Q: What does r2SCAN meta-GGA give for MgPd9Ga2 in P4/mmm?
A: The states at the Fermi level per eV per atom of its element (Pd 4d) is 0.95, the states at the Fermi level per eV per atom of its element (Ga 4s) is 0.23 and the states at the Fermi level per eV per atom of its element (Ga 4p) is 0.15.

Q: What does r2SCAN meta-GGA give for E-Al₁₈Cr₂Mg₃?
A: The states at the Fermi level per eV per atom of its element (Cr 3d) is 0.78 and the states at the Fermi level per eV per atom of its element (Al 3p) is 0.18.

Task: estimate the r2SCAN meta-GGA result for Cu₂Ir₂La₃Ge₄ in Immm.
Answer: states at the Fermi level per eV per atom of its element (La 5d) 1.01, states at the Fermi level per eV per atom of its element (La 4f) 0.087, states at the Fermi level per eV per atom of its element (Ir 5d) 0.32, states at the Fermi level per eV per atom of its element (Cu 3d) 0.11, states at the Fermi level per eV per atom of its element (Ge 4s) 0.031 and states at the Fermi level per eV per atom of its element (Ge 4p) 0.29

Q: What does r2SCAN meta-GGA give for NdAg2In in Fm-3m?
A: The states at the Fermi level per eV per atom of its element (Nd 5d) is 0.68, the states at the Fermi level per eV per atom of its element (Ag 4d) is 0.042, the states at the Fermi level per eV per atom of its element (In 5s) is 0.015 and the states at the Fermi level per eV per atom of its element (In 5p) is 0.38.

Task: estimate the r2SCAN meta-GGA result for In₃Pd₁₂Nb in P4/mmm.
Answer: states at the Fermi level per eV per atom of its element (Nb 4d) 0.35, states at the Fermi level per eV per atom of its element (Pd 4d) 0.30, states at the Fermi level per eV per atom of its element (In 5s) 0.11 and states at the Fermi level per eV per atom of its element (In 5p) 0.15

Task: estimate the r2SCAN meta-GGA result for Al₂Ga₂Ag₇ in Imm2.
Answer: states at the Fermi level per eV per atom of its element (Ag 4d) 0.054, states at the Fermi level per eV per atom of its element (Ga 4s) 0.099, states at the Fermi level per eV per atom of its element (Ga 4p) 0.45 and states at the Fermi level per eV per atom of its element (Al 3p) 0.31

Q: What does r2SCAN meta-GGA give for Zn₇Pd₂Sc₃ in R3̄m?
A: The states at the Fermi level per eV per atom of its element (Sc 3d) is 1.38, the states at the Fermi level per eV per atom of its element (Pd 4d) is 0.21 and the states at the Fermi level per eV per atom of its element (Zn 3d) is 0.014.

Task: estimate the r2SCAN meta-GGA result for SnHfIr₂ in P6₃/mmc.
Answer: states at the Fermi level per eV per atom of its element (Hf 5d) 0.57, states at the Fermi level per eV per atom of its element (Ir 5d) 0.62, states at the Fermi level per eV per atom of its element (Sn 5s) 0.021 and states at the Fermi level per eV per atom of its element (Sn 5p) 0.42